Calculated properties

Ga7GeTcSi7O28 in P1
functional: r²SCAN
remark: the magnetic order is undecided
highest magnetic moment on any atom: 2.18 μB
volume magnetization μ0M: 0.09 T
ferromagnetic stabilization energy relative to the lowest competing magnetic order: 0.0 meV per magnetic atom

Y2Zr5O12S in P2_1/m
functional: r2SCAN+rVV10
bulk elastic modulus: 162 GPa

Rb2WO(O2)F4 in Cmc21
functional: derived from HSE06, and from the study of self-trapping (r2SCAN+rVV10, with the carrier's self-interaction removed), with any spin-orbit correction
theoretical conduction band minimum relative to the small hole polaron level, with any spin-orbit correction to Eg: 1.94 eV

Ag4ZrSnS6 in P3
functional: r²SCAN
ρ: 5.33 g/cm³
energy relative to competing phases: 20 meV atom⁻¹
atomization energy per atom: 3.81 eV per atom